First-principles data

At the B2GP-PLYP-D3(BJ)//ωB97X-D3(BJ) level, the gas-phase dissociative electron attachment e⁻ + YH(NMe2)2 → YH(NMe2) + NMe2⁻ (remark: not checked against measurements) shows a thermochemical threshold at 0 K of 3.27 eV.
At the rev-vdW-DF2 level, CH2OH adsorbed on Ir(111) with an O precoverage of 9.7 nm⁻² (surface cell area 1.03 nm²) (remark: this method missed its lab check on clean surfaces; the layer rearranges into a higher form than its reference, and a lower one may exist; the search may have missed a lower arrangement of the layer) shows a formation energy relative to CH4(g), H2O(g) and H2(g) of 1.25 eV and a coverage-induced change in adsorption energy from the clean surface (positive if weaker) of 0.50 eV.
According to rev-vdW-DF2, the reaction CHCHCHCCH* + O* → CHCCHCHC* + OH* on Cu(111) (remark: not checked against measurements) has a reaction energy E_rxn, non-interacting separate adsorbates of -0.10 eV.
At the LAK on r2SCAN geometries level, an O atom (bonded to 1 In and 3 Zn; 3.84 Å from the defect) at an O vacancy (charge 0; the missing O was bonded to 1 In, 1 Ga and 2 Zn; nearest metals Ga at 1.4 Å, Zn at 1.6 Å, Zn at 1.7 Å, In at 2.7 Å and Zn at 3.3 Å) in a-In–Ga–Zn–O with cation ratio In:Ga:Zn = 5:1:6 (remark: such values missed their lab check; a learned potential made the glass) shows a ¹⁷O QCC (C_Q) of 1.92 MHz.
According to HSE06 on r2SCAN geometries, a Ga atom (bonded to 4 O; 2.79 Å from the defect) at interstitial H (charge +1; as a hydroxyl; nearest metals Zn at 2.4 Å, Ga at 2.4 Å, Ga at 2.6 Å, Zn at 2.6 Å and Ga at 2.8 Å) in amorphous ternary oxide containing gallium and zinc in a mole ratio of 2 to 1 (remark: such values missed their lab check; a learned potential made the glass; includes a lasting rearrangement of the glass) has a ⁷¹Ga QCC (C_Q) of 18.3 MHz.
At the r2SCAN with semicore states level, an O atom (bonded to 3 In and 1 Ga at 1.82 to 2.35 Å) in amorphous ternary oxide containing indium and gallium in a mole ratio of 3 to 1 (melt-quench model no. 5, without defects) (remark: such values missed their lab check; a learned potential made the glass) shows a ¹⁷O QCC (C_Q) of -2.93 MHz.
According to r2SCAN on r2SCAN+rVV10 geometries, an O atom (bonded to C, and to Ti of the surface) of intact adsorbed HCHO on clean TiN(100) (0.86 nm⁻² coverage) has a Q_Bader of O (ground state) of -1.09 e, a QTAIM charge of O in the presence of the core hole, including the hole's charge of -0.71 e and a gain in QTAIM electron population of the adsorbate due to the core hole (exaggerates the charge transfer) of 0.62.
According to r2SCAN on r2SCAN+rVV10 geometries, a C atom (in C2H6FSi; bonded to 3 H and Si) of reacted SiMe3F (split into C2H6FSi (on Mo) and CH3 (on Mo)) on adsorbate-free Mo (110) facet (0.89 nm⁻² coverage) (remark: other products may be lower) has a Q_Bader of C (ground state) of -0.72 e, a QTAIM charge of C in the presence of the core hole, including the hole's charge of -1.36 e and a gain in QTAIM electron population of the adsorbate due to the core hole (exaggerates the charge transfer) of 0.63.